DFT results

We ran rev-vdW-DF2 on Al(CH3CH(CH2)CH3)Cl adsorbed on Al-terminated Al3Ta(110) and found that its closest Al(ads)–Ta(surf) contact is 2.69 Å, its shortest Al(adsorbate)–Al(surface) bond length is 2.85 Å, its closest Cl(ads)–Al(surf) contact is 2.43 Å, its intramolecular Al–C bond length of the adsorbed species is 1.99 Å, its largest C-C bond length inside the adsorbate is 1.54 Å and its intramolecular Al–Cl bond length of the adsorbed species is 2.34 Å. When SiHCl3 adsorbed on NH2/OH/NH-terminated amorphous Si2N2O (1.7, 3.4 and 3.4 groups/nm², respectively) (slab cell with a surface area of 1.18 nm²) is calculated with HSE06-D3(BJ)//r²SCAN+rVV10 (remark: not checked against measurements; includes a surface proton's move; one patch of a glass that a learned potential made; the slab has a lower form), the molecular adsorption energy, E(surface + molecule) − E(surface) − E(molecule) is -0.67 eV. When the nearest metal to an H on metal at an O vacancy holding two H (charge 0) in underdense amorphous InGaZnO4 of density 4.75 g/cm³ is calculated with HSE06 on r²SCAN geometries (remark: such values missed their lab check, which had only other elements; a learned potential made the glass), the 5-site mean of the magnitude of C_Q = eQV_zz/h for In-115 where the atom in question is In is 335 MHz, the ¹¹⁵In C_Q magnitude (min. of 5 In sites) is 197 MHz, the largest absolute ¹¹⁵In quadrupole coupling constant C_Q among 5 sites where the atom is In is 499 MHz and the 1σ scatter of absolute ¹¹⁵In C_Q values over 5 sites occupied by In is 144 MHz. When an O atom (bonded to 2 In and 2 Zn; to 3 In and 2 Zn without the defect; 2.83 Å from the defect) at an O vacancy holding one H (charge +1; as H on metal; the missing O was bonded to 1 In and 3 Zn; nearest metals Zn at 2.0 Å, Zn at 2.0 Å, In at 2.4 Å, Zn at 2.4 Å and Zn at 3.2 Å) in amorphous In-Zn oxide (In:Zn = 1:3) is calculated with r2SCAN (remark: such values missed their lab check; a learned potential made the glass), the electric quadrupole coupling constant C_Q of the O-17 nucleus is 1.56 MHz and the electric-field-gradient (EFG) asymmetry η is 0.41. When the gas-phase reaction ZnClBr → ZnBr + Cl is calculated with ωB97M(2)//PBE0-D3(BJ), the bond dissociation enthalpy at 298 K is 425.9 kJ/mol. We ran r²SCAN-D4/SMD//B3LYP-D4 with no outer waters and a literature proton hydration energy on the aqueous equilibrium [Ti(H3SiO4)(OH)3(H2O)2] ⇌ [TiO(H3SiO4)(OH)2]⁻ + 2 H2O + H⁺ (ligand, in any protonation state: silicate) (remark: the same calculation in ωB97M-V/SMD missed its lab check; the method's mean absolute error on like measurements is 4.0 log units) and found that its pKa value at 25 °C is 5.3. When the P_Si–H_i complex in zinc blende Si0.5Ge0.5 (an ordered alloy, charge +1, spin 1/2, about C3v symmetry, nucleus: Si with 4 Ge at 2.38 to 2.40 Å, 6.57 Å from the atom with the most spin, mean of 3 alike) is calculated with DD-PBE0 on HSE06 geometries (remark: this charge is never the stable one), the atomic spin population (Voronoi partitioning) is 0.009 electrons. When Al (space group Fm-3m) (shear plane (111), shear direction [11-2], isotropic tension held at 2 GPa, remaining stresses relaxed, with the hydrostatically expanded crystal as the stress and strain reference) is calculated with r2SCAN (remark: past the first instability in r2SCAN), the true stress in shear at 17.5% strain is 3.75 GPa, the true stress in shear at 19.2% strain is 3.81 GPa, the true stress in shear at 21% strain is 3.74 GPa and the true stress in shear at 24.5% strain is 3.37 GPa. We ran PBE0-D3(BJ)/SMD//B3LYP-D4 on Si–N bond cleavage in Si(NH2)(OH)2-NH2 (silicon nitride cluster model) via acid hydrolysis with aqueous H3O⁺ (3 additional explicit water molecules, 1 M etchant, associative mechanism) (remark: this method missed its lab check; the change with temperature is unreliable; ωB97M-V's Si-N barriers are far below those from measured etch rates) and found that its base-10 logarithm of the per-bond Eyring rate in s⁻¹ at 80 °C and an etchant concentration of 1 mol L⁻¹ is 8.1 and its base-10 logarithm of the per-bond Eyring rate in s⁻¹ at 160 °C and an etchant concentration of 1 mol L⁻¹ is 9.2. When tetrakis(dimethylamido)hafnium adsorbed on a full inhibitor layer of acetylacetone (enol) (bound by Hacac + OH* → C5H7O2* + H2O; 2.0 per nm²) on amorphous TiO2 with 4.1 OH per nm² (1.46 nm² cell, gas at 10 Pa) is calculated with transition-state theory on rev-vdW-DF2//r²SCAN+rVV10 (remark: not checked against measurements; one patch of a glass that a learned potential made; with estimated vibrations), the log10 θeq of the intact molecule at 250 °C, neglecting reactions is -12.4. When the reaction CH2C(CH2)NC(CH2)N* → CH2C(CH2)N* + CH2CN* on Ni-terminated δ-Ni2Si(100) (axes b < a < c) is calculated with rev-vdW-DF2, the transition-state N–C bond length for the bond being broken is 2.06 Å, the magnitude of the imaginary frequency at the transition state in the rigid-slab approximation is 282 cm^-1, the q_Bader(ads) at the TS is -2.02 e and the zero-point vibrational energy correction to the forward reaction barrier is -0.09 eV. We ran RPBE//r²SCAN+rVV10 on the reaction Zn* + 2 F* + HNMe2(g) → Zn vacancy + ZnF(NMe2)(g) + HF(g) at a top Zn atom (originally bonded to 5 F) on ZnF2(110) (A = 1.65 nm² per surface cell) (remark: r2SCAN+rVV10 missed its lab check on which materials etch) and found that its net reaction energy per atom removed is 2.44 eV. When Al(C2H5)2Cp adsorbed on Al-terminated RuAl(100) is calculated with optB88-vdW//rev-vdW-DF2 (remark: the same calculation in rev-vdW-DF2 missed its lab check), the formation energy (against Al(C2H5)2Cp(g)) is -1.86 eV and the ΔEf (vs. Al(s), CH4(g), H2(g)) is 6.55 eV. When a Ga atom (bonded to 4 O; to 5 O without the defect; 2.45 Å from the defect) at an O vacancy holding two H (charge +2; as one H on metal and a hydroxyl; the missing O was bonded to 1 Ga and 3 Zn; nearest metals Zn at 1.8 Å, Zn at 1.9 Å, Zn at 2.1 Å, Ga at 2.4 Å and In at 3.4 Å) in amorphous indium gallium zinc oxide with an atomic ratio of In:Ga:Zn = 1:2:1 is calculated with HSE06 on r²SCAN geometries (remark: such values missed their lab check; a learned potential made the glass), the C_Q (e²qQ/h) of ⁷¹Ga is 14.6 MHz. When N loss from Ta(CH3O)2N* to give Ta(CH3O)2* and N* on N-terminated ε-TaN(10-11) is calculated with rev-vdW-DF2 (remark: this method missed its lab check), the activation energy (Ea) relative to the adsorbed reactant state is 1.46 eV. When the gas-phase reaction PtF5 → PtF4 + F is calculated with ωB97M(2)//PBE0-D3(BJ) (remark: not checked against measurements; spin-orbit coupling is treated only roughly), the ΔH_rxn at 298 K is 134.4 kJ/mol. When the antiphase domain boundary on (110) in AlCo (space group Pm-3m) (nominal translation 1/2[1-11], laterally offset from the ideal structure, under equibiaxial in-plane compressive strain of 2%) is calculated with r2SCAN (remark: this method missed its lab check), the fault energy per unit area is 1247 mJ/m². When an ordered monolayer of the phosphonic acid C12H11O3P (R-PO(OH)2 → RPO3H* + ½ H2, R = biphenyl-4-yl) on clean Mo(110) (3.58 molecules/nm², 1 per cell) is calculated with optB88-vdW on rev-vdW-DF2 geometries (remark: this kind of calculation missed its lab check; such changes were mostly too negative; noisy by about 0.05 eV), the work-function modification Δϕ due to the coating is -1.84 eV. When gaseous SiH2(NiPr2) (name: (diisopropylamido)dihydridosilicon) is calculated with ωB97X-D3(BJ), the vibrational zero-point energy is 5.787 eV. We ran r²SCAN+rVV10//rev-vdW-DF2 on dissociation of adsorbed CH3CH2CH2 into CH3CH2CH* and H* on Si-terminated t-MoSi2(112) (tetragonal) (remark: the same calculation in rev-vdW-DF2 missed its lab check; the barrier may be too low, as DFT didn't follow the whole path) and found that its activation energy (Ea) relative to the adsorbed reactant state is 1.48 eV. We ran ωB97M-V//r²SCAN+rVV10 on the reaction AsH3(g) + H* → AsH2* + H2(g) (exchange with a surface group; the molecule's H atom bonds to the surface group's H atom, and the rest of the molecule stays on the surface) at a surface P atom on H-covered InP(001)-2×2 (one hydrogen bonded to each dimer, in-plane cell area 1.39 nm²) (remark: not checked against measurements) and found that its adsorption energy before reaction (negative if bound) is -0.41 eV, its overall reaction energy, from separated reactants to separated products is 0.55 eV, its energy change from separated reactants to products still adsorbed on the surface is 0.45 eV and its energy cost of desorbing the gaseous product from the surface is 0.11 eV. We ran r²SCAN+rVV10 on a 3-atom Al cluster on Si(111), with one CH3 on each top Si atom (lowest form found, unreacted with the surface) (remark: this method missed its lab check) and found that its average adatom–adatom binding energy per atom of the cluster, isolated-adatom reference (positive = attractive) is 1.26 eV, its E_detach (one atom to an isolated adatom) is 2.21 eV, its formation energy per atom relative to the bulk metal is 2.25 eV and its cluster binding energy per atom with respect to atoms in vacuum (> 0 if bound) is 1.49 eV. When a lone W adatom on W(110) strained biaxially by +3% is calculated with transition-state theory on r²SCAN+rVV10 (remark: not checked against measurements), the per-path rate constant for hopping in the lowest-barrier direction at 25 °C is 1.3e-05 s⁻¹, the per-path rate constant for hopping in the lowest-barrier direction at 100 °C is 0.035 s⁻¹, the per-path rate constant for hopping in the lowest-barrier direction at 250 °C is 290 s⁻¹ and the per-path rate constant for hopping in the lowest-barrier direction at 400 °C is 42000 s⁻¹. When the isolated neutral Ge–Rh diatomic system (pair energy minus the sum of the isolated-atom energies, lowest state found) is calculated with scalar-relativistic r²SCAN (remark: not checked against measurements), the potential energy of interaction with the atoms 0.3 Å apart is 8996.6 eV, the potential energy of interaction with the atoms 0.35 Å apart is 6010.2 eV, the potential energy of interaction with the atoms 0.4 Å apart is 4182.9 eV, the potential energy of interaction with the atoms 0.45 Å apart is 3025.0 eV, the potential energy of interaction with the atoms 0.5 Å apart is 2170.7 eV and the potential energy of interaction with the atoms 0.6 Å apart is 1142.5 eV.